Computed values

When SnSe5 (space group C2/m, monoclinic) is calculated with a fit to the RPA's screening (on r2SCAN's bands), the range-separation parameter is 1.21 Å⁻¹. When Cd2Ca2P3 (space group C2/m, monoclinic) is calculated with a fit to the RPA's screening (on r2SCAN's bands), the range-separation parameter is 1.25 Å⁻¹. We ran a fit to the RPA's screening (on r2SCAN's bands) on Ga2BaSiSe6 (space group P1, triclinic) and found that its range-separation parameter is 1.20 Å⁻¹. We ran a fit to the RPA's screening (on r2SCAN's bands) on Sn3BaO4 (space group P-62c, hexagonal) and found that its range-separation parameter is 1.25 Å⁻¹. When Ba2Ag2HfSe5 (space group C2/m) is calculated with a fit to the RPA's screening (on r2SCAN's bands), the range-separation parameter is 1.25 Å⁻¹. We ran a fit to the RPA's screening (on r2SCAN's bands) on BeZn4S5 (space group I-4m2, tetragonal) and found that its range-separation parameter is 1.29 Å⁻¹. When SnTi2O6 (space group P42/mnm, tetragonal) is calculated with a fit to the RPA's screening (on r2SCAN's bands), the range-separation parameter is 1.42 Å⁻¹. When Ga4SnSb2Te (space group I-42m) is calculated with a fit to the RPA's screening (on r2SCAN's bands), the range-separation parameter is 1.13 Å⁻¹. When BiNaRb2Se4 (space group I-42m, tetragonal) is calculated with a fit to the RPA's screening (on r2SCAN's bands), the range-separation parameter is 1.12 Å⁻¹. We ran a fit to the RPA's screening (on r2SCAN's bands) on gallium sesquiselenide (Ga2Se3) (space group P21/m, monoclinic) and found that its range-separation parameter is 1.18 Å⁻¹. When YSb3S6 (space group P21/m, monoclinic) is calculated with a fit to the RPA's screening (on r2SCAN's bands), the range-separation parameter is 1.24 Å⁻¹. When PZT 40/60 (Pb5Zr2Ti3O15) (space group Pmm2, orthorhombic) is calculated with a fit to the RPA's screening (on r2SCAN's bands), the range-separation parameter is 1.37 Å⁻¹. We ran a fit to the RPA's screening (on r2SCAN's bands) on GaGeSe (space group R-3m) and found that its range-separation parameter is 1.19 Å⁻¹. When kesterite-type ZnCu2SiTe4 is calculated with a fit to the RPA's screening (on r2SCAN's bands), the range-separation parameter is 1.19 Å⁻¹. When CaCd2P2 (space group P-3m1) is calculated with a fit to the RPA's screening (on r2SCAN's bands), the range-separation parameter is 1.25 Å⁻¹. We ran a fit to the RPA's screening (on r2SCAN's bands) on Al5Sb3Te3 (space group Pmm2, orthorhombic) and found that its range-separation parameter is 1.13 Å⁻¹. We ran a fit to the RPA's screening (on r2SCAN's bands) on wurtzite aluminium nitride and found that its range-separation parameter is 1.38 Å⁻¹. When BaB2Se6 (space group Cmce) is calculated with a fit to the RPA's screening (on r2SCAN's bands), the range-separation parameter is 1.20 Å⁻¹. When Ag2GeS3 (space group P21/c, monoclinic) is calculated with a fit to the RPA's screening (on r2SCAN's bands), the range-separation parameter is 1.26 Å⁻¹. When Ga2Mg2S5 (space group P-3m1, trigonal) is calculated with a fit to the RPA's screening (on r2SCAN's bands), the range-separation parameter is 1.26 Å⁻¹. When BiAg3Se4 (space group P21/c, monoclinic) is calculated with a fit to the RPA's screening (on r2SCAN's bands), the range-separation parameter is 1.23 Å⁻¹. When LiMgN (space group Pnma) is calculated with a fit to the RPA's screening (on r2SCAN's bands), the range-separation parameter is 1.28 Å⁻¹. When caesium hexafluorohafnate (Cs2HfF6) (space group P-3m1, trigonal) is calculated with a fit to the RPA's screening (on r2SCAN's bands), the range-separation parameter is 1.37 Å⁻¹. We ran a fit to the RPA's screening (on r2SCAN's bands) on LaIn3S6 (space group P21/m) and found that its range-separation parameter is 1.28 Å⁻¹.